alpha-Ga₂O₃, hydrogen-on-oxygen substitution, charge +1 / r2SCAN / on-site spring constant k_min of hydrogen in the most compliant direction 2.6 eV/Å² / on-site force constant of H along the intermediate principal axis 3.5 eV/Å² / H self-force constant along the stiffest principal axis 5.1 eV/Å²